Computed values

Formula & System & Theory & Remark & Energy relative to the adsorbed state F* [eV] \\
\hline
subsurface interstitial F under the Al/Ni-terminated NiAl(110) surface & the most weakly bound atom of an adsorbed layer of 5.7 F atoms/nm² (4 per cell), with the others left on the surface, most stable site up to 2.15 Å deep & RPBE on rescaled rev-vdW-DF2 geometries & the same calculation in rev-vdW-DF2 missed its lab check on pure metals & 2.10 \\
interstitial F in the subsurface of Si/Ti-terminated Ti5Si3(0001) & F adlayer at 4.2 at./nm² (2 at./cell), most weakly held atom buried at its energetically preferred site no more than 2.15 Å down, rest of the layer still on the surface & BEEF-vdW on rescaled rev-vdW-DF2 geometries & the same calculation in rev-vdW-DF2 missed its lab check on pure metals; run without spin, though it may be magnetic & 0.83 \\